formula & space group & method & V/N [Å^3/atom] \\
\hline
Ni2TiAl & Fm-3m & rVV10 & 13 \\